C₈H₁₄O₂N₂ (P-1, triclinic) by r2SCAN+rVV10 => distance between the nearest hydrogen and nitrogen atoms 1.03 Å, distance between the nearest carbon and hydrogen atoms 1.09 Å, distance between the nearest carbon and oxygen atoms 1.24 Å, distance between the nearest carbon and nitrogen atoms 1.33 Å
AgSr₈ (I4/mmm, tetragonal) by r²SCAN => distance between the nearest strontium and silver atoms 3.67 Å, closest Sr–Sr contact distance 3.97 Å
HfNbZn₂ (P4/mmm, tetragonal) by r²SCAN => distance between the nearest hafnium and zinc atoms 2.85 Å, distance between the nearest niobium and zinc atoms 2.85 Å
Mn₂O₂₄P₆SnTi₃ (R3, rhombohedral) by r2SCAN+U => distance between the nearest phosphorus and oxygen atoms 1.51 Å, distance between the nearest titanium and oxygen atoms 1.89 Å, distance between the nearest tin and oxygen atoms 2.00 Å, distance between the nearest manganese and oxygen atoms 2.19 Å